Q: What does PW91 give for BiIn3O6 in R3 (-1.2% biaxial strain in the (11-20) plane)?
A: The me* is 0.89 m_0.

Task: estimate the optB88-vdW result for InGa3Se4 in Cm (-0.8% biaxial strain in the (100) plane).
Answer: me* 0.11 m_0

Task: estimate the PBEsol result for GeSi2N4 in Cc (under biaxial strain of -3% in the (001) plane, other dimensions fixed).
Answer: me* 0.68 m_0

Task: estimate the PBEsol result for Ti2Pt2GeSi in R3m (under biaxial strain of +2% in the (11-20) plane, other dimensions fixed) (remark: doubtful).
Answer: me* 0.55 m_0

Task: estimate the LDA result for gamma-Ge3N4 in Fd-3m ([110] axis strained uniaxially by +2%).
Answer: me* 0.22 m_0

Task: estimate the PBE result for ordered Ge0.5Si0.5O2 in P2_1 (under +1.5% shear between [001] and [010]).
Answer: me* 0.59 m_0

Q: What does PBEsol give for ordered SnS1.25Se0.75 in R3m ([1-100] axis strained uniaxially by -2.25%)?
A: The me* is 0.33 m_0.

Q: What does PBE+U give for Pb2HfTiO6 in Amm2?
A: The me* is 0.30 m_0.

Q: What does PBE give for Ta2NbVO10 in Pm (remark: doubtful)?
A: The me* is 2.04 m_0.

Task: estimate the r2SCAN result for Ba3HfTi2O9 in Pmm2.
Answer: me* 0.89 m_0

Q: What does PBEsol give for Al3BAs4 in R3m?
A: The me* is 0.13 m_0.

Task: estimate the PBEsol result for YSc3AlInN6 in Pmm2 ([100] axis strained uniaxially by +0.8%).
Answer: me* 0.35 m_0